Calculated properties

- reaction cyclo[C(CCH)CCHCHCHCH]* → cyclo[C(C)CCHCHCHCH]* + CH* on Mo(110) precovered with 10.7 O per nm², A = 1.12 nm²: RPBE//rev-vdW-DF2 (remark: the layer has a lower arrangement that the search missed; the barrier may be too high, as the path starts above the reactants' lowest state; the layer rearranges into a higher form than its reference, and a lower one may exist) reverse activation barrier from the separately adsorbed products 1.59 eV, energy of the transition state less that on the clean surface, both relative to the gas 2.14 eV
- dissociation step CN(a) → C(a) + N(a) on Rh(111) with a pre-existing adlayer of 4.0 C atoms per nm², A = 1.01 nm²: rev-vdW-DF2 (remark: this method missed its lab check on clean surfaces' barriers) reverse activation barrier from the separately adsorbed products 1.55 eV, energy of the transition state less that on the clean surface, both relative to the gas 0.80 eV
- reaction H2* → 2 H* on Ru(0001) precovered with 2.9 tmm per nm², 1.02 nm² cell, tmm: trimethylenemethane: rev-vdW-DF2 (remark: this method missed its lab check on clean surfaces' barriers) reverse activation barrier from the separately adsorbed products 0.61 eV, energy of the transition state relative to the gas-phase reactant -0.25 eV, energy of the transition state less that on the clean surface, both relative to the gas 0.24 eV
- SiClF* → SiCl* + F* on Si-terminated C54-TiSi<sub>2</sub>(111) (17.6 preadsorbed Si/nm²), A = 1.36 nm²: RPBE//rev-vdW-DF2 (remark: the surface itself rearranges; the layer rearranges into a lower form than its reference; an adsorbed state may be short-lived; the layer has a lower arrangement that the search missed; the search may have missed a lower arrangement of the layer) reverse activation barrier from the separately adsorbed products 0.82 eV